Mo2Ti2V(0001) surface (R-3m), slab thickness = 13.5 Å by HSEsol -> theoretical band gap 0.00 eV
Na2SbScTe4 (P2/m) by DFT-r2SCAN -> lattice constant a 7.549 Å, lattice constant b 4.317 Å, lattice constant c 7.877 Å
Ni3Pd2 (Pm) by DFT-r2SCAN -> net magnetic moment 0.62 μB per atom
AlC2Zr5 (P-6m2) by DFT-PBEsol -> density of states within about 0.4 eV of the Fermi level 0.589 states/eV per atom
GeIrMnRu(110) surface (F-43m), slab thickness = 6.3 Å by r2SCAN+rVV10 -> work function 4.71 eV
Ni2Zn3Zr (P6/mmm), Ni_Zn^{0} defect, cell size N_atoms = 36 by DFT-r2SCAN -> mean outward shift of the defect site's first shell of neighbours -0.035 Å, largest shift of a host atom 0.065 Å
Ba3Cr2O8 (R-3m), Ca_Ba defect (6-fold site), sublattice concentration 1/6 by DFT-PBEsol -> spin polarisation near the Fermi level 98.04 %, net spin moment of the cell 4 μB, largest spin moment on one atom 0.767 μB
CHf3N6Zr4 (P1), V_N^{0} defect (site 1 of 6), cell size N_atoms = 28 by DFT-PBEsol -> density of states within about 0.4 eV of the Fermi level 0.306 states/eV per atom